Simulation summary

Crystal, Space group, Case, Functional, Result
triclinic C₈H₁₀N₂O₆, #1, at 3 GPa, DD-RSH-CAM, computed minimum direct band gap 6.279 eV
TaMoCN, R-3m, -, DFT-PBEsol, volume per atom 10.6 Å³ per atom